First-principles data

| formula | system | functional | remark | result |
|---|---|---|---|---|
| gas-phase dissociative electron attachment e⁻ + Nb(NEt2) → Nb⁻ + NEt2 | - | PBE0-D3(BJ)//ωB97X-D3(BJ) | not checked against measurements; an atom's spin-orbit lowering may be too small | reaction threshold energy from thermochemistry at 0 K 2.84 eV |
| amorphous SiO2 film surface with an areal OH density of 4.1/nm² | tricarbonyl(trimethylenemethane)ruthenium adsorbed on a full inhibitor layer of tris(dimethylamino)(methyl)silane (bound by SiMe(NMe2)3 + H* → SiC5H15N2* + C2H7N; 1.4 per nm²), less one molecule per cell,, 1.45 nm² cell | rev-vdW-DF2//r2SCAN+rVV10 | not checked against measurements; one patch of a glass that a learned potential made; the slab has a lower form | non-dissociative adsorption energy (negative if bound) -0.69 eV |
| non-crystalline In–Ga–Zn oxide with [In]:[Ga]:[Zn] = 2:1:1 | O atom (of a hydroxyl; neighbours Ga at 1.98 Å (which has 4 O), Zn at 2.26 Å (5 O), In at 2.28 Å (6 O); H at 1.016 Å; 1.02 Å from the defect) at interstitial H (charge +1; as a hydroxyl; nearest metals Ga at 2.3 Å, Zn at 2.5 Å, In at 2.7 Å, Ga at 2.7 Å and Zn at 2.8 Å) | HSE06 on r2SCAN geometries | such values missed their lab check; a learned potential made the glass | ¹⁷O QCC (C_Q) 4.55 MHz; asymmetry ηQ of the quadrupole coupling tensor 0.56 |
| the gas-phase reaction LaCl2(OMe) → LaCl2 + OMe | - | a collision-limit estimate on PBE0-D3(BJ) | not checked against measurements | log10(k∞,max/s⁻¹) at 200 °C -34.1; log10(k∞,max/s⁻¹) at 300 °C -25.1; log10(k∞,max/s⁻¹) at 400 °C -18.7 |
| amorphous phase of InGaZnO4 (270 K/ps quench) | O atom (bonded to 2 Ga and 1 Zn; 3.36 Å from the defect) at an O vacancy holding two H (charge +2; as one H on metal and a hydroxyl; the missing O was bonded to 3 Zn; nearest metals Zn at 1.8 Å, Zn at 2.2 Å, Zn at 2.5 Å, Zn at 3.2 Å and In at 3.7 Å) | DFT (r2SCAN) | such values missed their lab check; a learned potential made the glass | ¹⁷O QCC (C_Q) 4.30 MHz; asymmetry ηQ of the quadrupole coupling tensor 0.40 |
| Al(C2H5)Cl2* → AlCl2* + C2H5* on Al/Rh-terminated RhAl(110) | - | harmonic transition-state theory on optB88-vdW//rev-vdW-DF2 | the same calculation in rev-vdW-DF2 missed its lab check on barriers | log10(kf/s⁻¹) at 200 °C 7.9; log10(kf/s⁻¹) at 300 °C 8.6; log10(kf/s⁻¹) at 400 °C 9.0; 300 °C reverse rate constant per site at unit coverages, log10(k/s⁻¹) 9.5; log₁₀ of the surface reaction probability per collision from the gas phase at 300 °C 0.0 |
| the aqueous oxidation of the Si-Si bond of Si(OH)-Si at a corner of a ten-atom cage cut from silicon and capped with H, as on a (111) face (a cluster model of silicon) by H2O2 | 3 further explicit waters, etchant at 1 mol/L, multistep oxidation | PBE0-D3(BJ)/SMD//B3LYP-D4 | this method missed its lab check; the change with temperature is unreliable | lg(k/s⁻¹) per bond from Eyring theory at 80 °C and c(etchant) = 1 mol/L -1.9 |
| polar orthorhombic ZrO2 (space group Pca2_1) with 3.12% of the cations replaced by Ca and 3.12% by Mo | stress-free, one quasi-random Zr30CaMoO64 cell, uniform polarization reversal with the polar and spacer layers swapping roles | DFT (PBEsol) | not checked against measurements | ΔEsw (switching barrier) 30.7 meV per formula unit; end-point energy difference of the switching path (final minus initial) at fixed dopant arrangement 0.1 meV per formula unit; spontaneous polarisation along c, taken as half the switched charge 53.2 μC/cm² |
| wet-etch reaction in which HCl in water breaks the Si-Si bond of silicon modeled as a Si(SiH3)F2-SiH3 cluster | 3 further explicit waters, etchant at 1 mol/L, its parts already together, an alternative to the lowest path found, associative path | DLPNO-CCSD(T)/CBS//B3LYP-D4 plus ωB97M-V/SMD solvation | this method missed its lab check; rough, as a constrained structure stands in for a saddle | overall free-energy barrier ΔG‡ (25 °C, largest climb from the reactants or any earlier minimum) 130.0 kJ mol⁻¹ |
| gaseous Zr(C13H14)Br2 (C13H14 has SMILES CC(C)(c1ccc[cH-]1)c1ccc[cH-]1) | from the crystal with space group P21/m, 2 formula units per primitive cell | rev-vdW-DF2 | - | permanent electric dipole moment (μ) 5.11 D; lowest ω_harm 26 cm-1; average length of the Zr–Br bonds 2.580 angstrom; average length of the Zr–C bonds 2.514 angstrom |
| one Bi atom on free-standing graphene with a single C vacancy whose 3 rim atoms are replaced by N | - | RPBE on r2SCAN+rVV10 geometries | not checked against measurements; assumes that the spin changes freely | energy barrier for passing through the monolayer from the landing site 5.28 eV |
| non-crystalline In–Ga–Zn oxide with [In]:[Ga]:[Zn] = 1:3:6 | Zn atom (bonded to 4 O; 2.09 Å from the defect) at an O vacancy holding two H (charge +2; as one H on metal and a hydroxyl; the missing O was bonded to 1 Ga and 3 Zn; nearest metals Ga at 1.7 Å, Zn at 2.0 Å, Zn at 2.1 Å, Zn at 2.4 Å and Ga at 3.3 Å) | LAK on r2SCAN geometries | such values missed their lab check; a learned potential made the glass; includes a lasting rearrangement of the glass | ⁶⁷Zn C_Q -16.1 MHz |